* LaPd2Ga in R-3m, (11-20) surface plane, 4.4 Å film: PET-OMat-S (machine-learned potential) γ_surf 1.0 J m-2
* CsMo3S3 in P63/m, (10-10) surface plane, 8.0 Å film: DFT (PBEsol) vacuum work function 2.7 eV
* ordered TiCo2Ga0.5Al0.5 in P4/mmm, Sn replacing Al, 1 in 4: DFT (r2SCAN) unit-cell edge length a 4.123 Å, c-axis length 5.830 Å, average distance from the dopant site to its 8 nearest neighbors 2.585 Å, per-atom volume change ΔV/V0 1.808 %
* K2PdF3Br in Amm2: r2SCAN+D3(BJ) computed energy band gap 1.3 eV
* Ga6Ge5 in R-3c, neutral Ga interstitial, 44-atom cell: SCAN computed occupied-unoccupied gap 0.000 eV
* SrRu2GeP in I4mm, Co replacing Ru, 1 in 10: DFT (r2SCAN) unit-cell edge length a 4.139 Å, c-axis length 10.68 Å, average distance from the dopant site to its 4 nearest neighbors 2.319 Å, per-atom volume change ΔV/V0 -0.899 %
* Fe3CoNi12 in Amm2: DFT (PBEsol) net magnetic moment μ 1.1 μB per atom
* NaLiSn2Br6 in R3: hybrid DFT (HSE06) computed max. energy gap near EF 3.636 eV, computed occupied-unoccupied gap 3.636 eV
* Mn2ZnAl in P4/mmm: r2SCAN-L average DOS within approximately ±0.4 eV of the Fermi level 0.586 states/eV per atom, spin polarisation near the Fermi level -38.91 %, max. atomic spin moment ms 2.940 μ_B
* Co3Ni in Pm-3m: mBEEF average DOS within approximately ±0.2 eV of the Fermi level 0.687 states/eV per atom, spin polarisation near the Fermi level -64.71 %, max. atomic spin moment ms 1.885 μ_B
* La2Te3MoO12 in Pnma, Sb replacing Te (6-fold site), 1 in 12: DFT (r2SCAN) net spin magnetic moment per cell 1 μ_B
* Y2PdGe2 in P4/mbm: r2SCAN+SOC average DOS within approximately ±0.2 eV of the Fermi level 0.580 states/eV per atom
* Ca4AlSn3 in I4/mcm, (101) surface plane, 13.3 Å film: hybrid DFT (HSE06) vacuum work function 3.1 eV
* CrFeIr2 in Pmm2, neutral vacancy on the Cr sublattice, 32-atom cell: DFT (r2SCAN) (remark: doubtful: the cells may be in different spin or electronic states, so their differences needn't come from the stated change) average DOS within approximately ±0.4 eV of the Fermi level 0.887 states/eV per atom
* W2B in I4/mcm, O replacing B, 25% O: DFT (r2SCAN) unit-cell edge length a 5.572 Å, c-axis length 4.870 Å, average distance from the dopant site to its 10 nearest neighbors 2.542 Å, per-atom volume change ΔV/V0 2.632 %
* MnAsSe in P21/c: DFT (PBEsol) vL (polycrystal) 5.789 km s⁻¹, transverse wave speed cT in a polycrystalline solid 3.460 km s⁻¹, Debye temperature from elastic constants 453.6 K
* Ba3HfFe2O9 in P-3m1, neutral vacancy on the Fe sublattice, 30-atom cell, from the pure elements: DFT (r2SCAN) formation energy 7.7 eV
* MgCN2 in I-42d, (110) surface, 6.3 Å film: MS1 EA 1.8 eV
* ZrCuGa in P-6m2, neutral Zr vacancy (site 1 of 2), 36-atom cell, from the pure elements: DFT (r2SCAN) formation energy 3.9 eV
* ordered YOBr0.5I0.5 in P4mm, Te replacing Br, 1 in 4: HSE06+D3(BJ) computed max. energy gap near EF 2.742 eV, computed occupied-unoccupied gap 0.809 eV, net spin magnetic moment per cell 1 μ_B
* ordered GaSe0.5S0.5 in Pm, 2D sheet, 2 layers: TASK EA 3.1 eV
* ordered ScSe0.8S0.2 in Immm, (010) surface plane, 5.3 Å film: DFT (PBEsol) computed energy band gap 0.0 eV
* ScRh3C in Pm-3m: hybrid DFT (HSE06) computed occupied-unoccupied gap 0.075 eV
* U2RhC2 in I4/mmm: optB86b-vdW net magnetic moment μ 0.3 μB per atom
* SnGe3SeTe3 in Cm, neutral Te vacancy (next to 4 Ge and 2 Sn), 48-atom cell, from the pure elements: DFT (PBEsol) formation energy 1.9 eV
* Hf2ZrSnS8 in C2/m, sheet, 1 layer: r2SCAN+D3(BJ) EA 5.5 eV
* Zr2O in Pnnm, (001) surface, 9.6 Å film: r2SCAN+D3(BJ)-ATM γ_surf 2.0 J m-2
* NbRhNi4 in F-43m, Cr replacing Nb, 1 in 4: DFT (r2SCAN) substitution energy E_sub 1.9 eV
* TiIrO4 in I41md, (110) surface plane, 6.9 Å film: v2-sregTM computed energy band gap 0.0 eV
* SrPdIn4 in P21/m, Ag replacing Pd, 1 in 4: optB88-vdW (remark: doubtful: it includes the strain energy of another functional's geometry) substitution energy E_sub 1.0 eV
* ZnCr2SnO6 in R3, neutral vacancy on the Cr sublattice (site 2 of 2), 40-atom cell, from the pure elements: hybrid DFT (HSE06) formation energy 8.0 eV
* In3Ga2AlSb6 in P-4m2, B substituting for Ga, 1 in 4: hybrid DFT (HSE06) (remark: doubtful: it includes the strain energy of another functional's geometry) substitution energy E_sub 2.2 eV